Computed values

NbCo<sub>4</sub>Ag (F-43m), neutral Nb-on-Ag antisite defect, periodic cell with 24 atoms by PBEsol+DMFT => highest long-lived on-site d-electron moment in the paramagnetic (PM) phase 0.416 Bohr magnetons, instantaneous d-shell moment (maximum over sites) 1.767 Bohr magnetons
ScMnNi<sub>3</sub>Cu<sub>3</sub> (R3) by GGA-PBEsol => net magnetization 0.49 Bohr magnetons per atom
RbIn5S8 (C2/m) by HSE => calculated width of the largest electronic gap close to E<sub>F</sub> 2.358 eV, calculated HOMO-LUMO gap 2.358 eV
Al<sub>6</sub>PAs<sub>5</sub> (C2), (100) slab, 12.0 Å thick layer by r²SCAN => surface energy σ 0.86 J/m^2
Mg2Zn5S7 (R3m) by r²SCAN => lattice parameter along the a axis 3.858 angstrom, c-axis lattice parameter 66.56 angstrom
Ni3CuAl4 (Pmmm) by BEEF-vdW => near-Fermi-level density of states (DOS, window half-width ≈ 0.4 eV) 0.332 states/eV per atom
Al<sub>8</sub>C<sub>2</sub>S<sub>3</sub>O<sub>5</sub> (P1) by HSE => mass density 2.652 g cm⁻³, mean nearest-neighbour (NN) spacing 1.903 angstrom, lattice parameter along the a axis 5.321 angstrom, lattice constant b 5.571 angstrom, c-axis lattice parameter 9.537 angstrom, average distance from O to its 3 nearest neighbors 1.843 angstrom
Sr<sub>2</sub>AuSb (Fm-3m) by HSE => calculated width of the largest electronic gap close to E<sub>F</sub> 0.835 eV, calculated HOMO-LUMO gap 0.835 eV
MgRuO<sub>4</sub> (Pnc2), neutral Ru-on-Mg antisite defect, 24-atom supercell, referenced to the pure elements by r²SCAN+D3(BJ)-ATM => defect formation enthalpy ΔH<sub>f</sub> 2.05 eV
Ba<sub>2</sub>IrO<sub>4</sub> (I4/mmm), (100) slab, 8.0 Å thick layer by HSE03 => near-Fermi-level density of states (DOS, window half-width ≈ 0.2 eV) 0.424 states/eV per atom
KCrS2O8 (P-3) by PBEsol+DMFT => highest long-lived on-site d-electron moment in the paramagnetic (PM) phase 2.943 Bohr magnetons, instantaneous d-shell moment (maximum over sites) 3.075 Bohr magnetons
UAu<sub>2</sub>Sn (R-3m), Al substituting for Sn, sublattice concentration 1/8 by r²SCAN => net spin magnetic moment per cell 0.021 Bohr magnetons
Co<sub>3</sub>ZnGa<sub>2</sub> (P4/mmm) by GGA-PBEsol => lattice parameter along the a axis 2.836 angstrom, c-axis lattice parameter 8.492 angstrom
Ti<sub>2</sub>Ni<sub>2</sub>Zn<sub>3</sub> (R-3m), Co substituting for Ni, sublattice concentration 1/8 by HSE12 => near-Fermi-level density of states (DOS, window half-width ≈ 0.4 eV) 0.321 states/eV per atom
Rh5InAl4 (P4/mmm), (101) surface, 8.7 Å film by vdW-DF3-opt2 => near-Fermi-level density of states (DOS, window half-width ≈ 0.2 eV) 0.410 states/eV per atom
Hf2TiSnS8 (P3m1), neutral Ti-on-Hf antisite (site 1 of 2), 36-atom cell by r²SCAN+D3(BJ) => calculated width of the largest electronic gap close to E<sub>F</sub> 0.702 eV, calculated HOMO-LUMO gap 0.702 eV
Ca<sub>3</sub>Mg<sub>2</sub>Au<sub>3</sub> (P-31m), neutral Ca-on-Au antisite defect, 48-atom supercell, referenced to the pure elements by r²SCAN+D3(BJ) (remark: doubtful: it includes the strain energy of another functional's geometry) => defect formation enthalpy ΔH<sub>f</sub> 2.53 eV
Na4MgSi2Se6 (C2), Sb substituting for Si, 1 in 4 by r²SCAN => lattice parameter along the a axis 7.683 angstrom, lattice constant b 12.14 angstrom, c-axis lattice parameter 7.093 angstrom, average bond length at the dopant site (4 nearest neighbors) 2.628 angstrom, ΔV<sub>atom</sub>/V<sub>atom</sub> 3.341 %
Sc<sub>5</sub>Ga<sub>2</sub>N<sub>7</sub> (C2/m), (001) slab, 13.7 Å thick layer by HSE => electron affinity (EA) 1.96 eV
Ag<sub>3</sub>BiSe<sub>4</sub> (Pmn2<sub>1</sub>), neutral missing Se atom (site 1 of 3), periodic cell with 32 atoms by HSE (remark: doubtful: the cells may differ in a second way, such as a distortion that only some of them made, so their differences needn't come from the stated change) => near-Fermi-level density of states (DOS, window half-width ≈ 0.4 eV) 0.433 states/eV per atom
CdPSe<sub>2</sub>S (C2/m), 2D form, 2-layer-thick film by rVV10 => electron band mass 0.17 m₀
Tl<sub>2</sub>Pb<sub>2</sub>Se<sub>3</sub> (C2/m), (110) slab, 8.2 Å thick layer by GAM => VBM depth below vacuum 4.45 eV
Sc<sub>3</sub>NiC<sub>4</sub> (Immm), (100) slab, 8.5 Å thick layer by WC => work function 3.34 eV
CaNi<sub>2</sub>Ga (P6<sub>3</sub>/mmc), (10-10) slab, 3.5 Å thick layer by r²SCAN => work function 3.05 eV